DFT results

cubic copper (Cu) [Fm-3m, no. 225], adsorbed N* on the (111) facet, fcc-site N* at the step with bonds to 2 Cu(edge) and 1 Cu(terrace), 1 N* per 7.6 Å of close-packed B step (triangular microfacet), unreconstructed vicinal (332), 11.7 Å terraces
functional: RPBE on rescaled PBEsol geometries
remark: not checked against measurements
energy relative to the most stable terrace site: -0.24 eV

Ru [P63/mmc], adsorbed atomic F on the (0001) surface, unreconstructed, with the A step (close-packed, with a square microfacet), on the vicinal (01-19) surface with terraces 10.5 Å wide on average, between A and B steps in turn, one F per 8.1 Å of step, with F at the step, bonded to 2 Ru of the step's edge
functional: RPBE on rescaled PBEsol geometries
remark: not checked against measurements
energy relative to the most stable terrace site: -0.56 eV